Formula & Symmetry & Functional & Transverse speed of sound in a polycrystal [km/s] & Elastic Debye temperature [K] \\
\hline
intermetallic Mn10FeCoNi8 & I4/m, no. 87 & PET-OMat-S (machine-learned potential) & 2.767 & 401.3 \\